First-principles data

At the HSE06@PBE level, B6Bi in R-3m shows a calculated smallest direct gap of 1.851 eV.
According to r²SCAN+SOC, Pb2ZrO2Se2 in I4/mmm has a hole mass (harmonic mean over directions) of 0.252 m_e.
At the r²SCAN level, Cr2Al9 in P21/c shows a volume of 15.2 Å³ per atom.
At the r²SCAN level, Zr2TiCo3Cu6 in Cmcm shows a volume of 12.9 Å³ per atom.
According to GLLB-SC, C8H18N2O4 in C2/m (at 2 GPa) (remark: doubtful) has a mean electron effective mass of 2.35 electron masses.
At the GGA-PBEsol level, Ca3In2O6 in I4/mmm shows a lowest optical phonon at the zone centre (negative if imaginary) of -158.5 cm⁻¹, a mean electronic relative permittivity of 4.344 and a long-wavelength refractive index (mean over directions) of 2.084.
According to GGA-PBEsol, Zr3SiO in Cmcm has a volume of 16.1 Å³ per atom.
At the GGA-PBEsol level, Ag2ZnAl2S5 in Cm shows a mean electron effective mass of 0.20 electron masses.
According to GGA-PBEsol, FeGaIn in Pmmm (remark: doubtful) has a net magnetic moment of 0.03 μB per atom.
According to mBEEF, AlCuS2 in R-3m has a hole mass (harmonic mean over directions) of 0.777 m_e. In experiments on AlCuS2 (I-42d), the hole mass is 1.1 m_e (single crystal, heavy holes, topmost valence band V1, from exciton translation mass 1.0-1.3, exciton reflectivity analysis).
According to GGA-PBEsol, CoPt2Cu3 in Pmmm has a net magnetic moment of 0.40 μB per atom.
At the GGA-PBEsol level, ScAlGe in Cmcm shows a density of states within about 0.2 eV of the Fermi level of 0.306 states/eV per atom.
According to GGA-PBEsol, Mg2ZrTiO6 in R3 has a median energy of the optical transitions of 7.078 eV.
At the SevenNet-0 (machine-learned potential) level, monoclinic VTe2 (remark: doubtful: it includes the strain energy of another functional's geometry) shows a formation energy of -0.35 eV per atom.
At the PET-OMat-S (machine-learned potential) level, IrRu4Ag3 in P3m1 shows a shear modulus (Hill average) of 72.14 GPa, a Young's modulus (Hill average) of 190.7 GPa, an elastic constant C11 of 361.3 GPa, an elastic constant C12 of 130.8 GPa, an elastic constant C13 of 92.29 GPa and an elastic constant C33 of 272.7 GPa.
At the MACE-MPA-0 (machine-learned potential) level, PbMg2Cl6 in P-31m (remark: without LO-TO splitting) shows a highest zone-center phonon frequency of 253 cm⁻¹.
At the PBEsol+U level, Sr2Pd2Ag in C2/c shows a calculated band gap of 0.00 eV.
At the r²SCAN level, IrIn2 in Fm-3m shows a bulk modulus of 121 GPa.
At the optB88-vdW level, A15 V3Ir in Pm-3n (remark: doubtful) shows a density of states within about 0.2 eV of the Fermi level of 0.758 states/eV per atom.
According to HSE06, IrNi6Au in P4/mmm has a formation energy of -0.07 eV per atom.
According to LDA, Cd2WMoN4 in P-6m2 has a calculated band gap of 0.00 eV.
At the PET-MAD-S 1.6 (machine-learned potential) level, K2CdSiS4 in I-42m shows a lowest optical phonon at the zone centre (negative if imaginary) of 52.45 cm⁻¹.
According to MACE-MPA-0 (machine-learned potential), Nb3Ni4 in I4/mmm has a lowest optical phonon at the zone centre (negative if imaginary) of 88.45 cm⁻¹.
At the GGA-PBEsol level, Au2Ag6Bi in Immm (at 1.5 GPa) shows a volume of 17.8 Å³ per atom.